First-principles data

C2H4N2S2 [P2_1/c, monoclinic], at 2 GPa / r2SCAN+D3(BJ) (remark: doubtful) / mh* (harmonic average over directions): 2.443 m_e